r2SCAN+rVV10 predicts that monoclinic calcium bismuth oxide CaBi2O4 [C2/m] has a calculated least direct gap of 2.43 eV.
HSE06 predicts that spinel Lu2CdSe4 has a calculated band gap of 1.5 eV.
r²SCAN predicts that the (110) surface plane of triclinic BaGa2SiS6 [P1] has a surface energy of 0.5 J/m2.
r2SCAN+rVV10 gives orthorhombic LaRhIn2 intermetallic [Cmcm] a calculated band gap of 0.0 eV.
r2SCAN+U predicts that the (10-10) surface plane of hexagonal silver cobalt oxide AgCoO2 [P6_3/mmc] (spin polarization neglected) has a surface energy of 1.3 J/m2.
r²SCAN predicts that cubic cobalt iron silicide Co2FeSi [Fm-3m] has a volume of 11 Å³/atom.
r2SCAN+U gives Ni2FePdO6 [R3] a shear modulus of 66 GPa and a Young's modulus of 178 GPa.
r2SCAN+U predicts that the (31-1) surface of Hg2Mn3O8 [C2/m] has a surface energy of 0.9 J/m2.
r²SCAN gives the (100) surface of monoclinic ScOF [P21/c] a surface energy of 0.9 J/m2.
r²SCAN gives the (100) surface plane of orthorhombic magnesium nickel germanide MgNiGe [Pnma] (spin polarization neglected) a work function of 3.3 eV.
Boltzmann equation in the hybrid HSE06 predicts that tetragonal copper beryllium gallium sulfide CuBe2GaS4 [I-42m] (temperature: 300) has a mean lattice thermal conductivity at 300 K by the Boltzmann equation in HSE06 of 19.49 W/(m K), a lattice thermal conductivity in its worst direction at 300 K by the Boltzmann equation in HSE06 of 17.08 W/(m K), a ratio of the best direction's lattice thermal conductivity to the worst's at 300 K by the Boltzmann equation in HSE06 of 1.21, a mean width of the phonons, as a share of their frequency, at 300 K by the Boltzmann equation in HSE06 of 0.77 % and a share of the lattice thermal conductivity that is tunnelling between modes at 300 K by the Boltzmann equation in HSE06 of 0.67 %.
r²SCAN predicts that Cu2MgSiSe2S2 [Pmn21] has a density of 4.12 g/cm³, an energy above competing phases of 27 meV/atom and a cohesive energy of 3.88 eV/atom.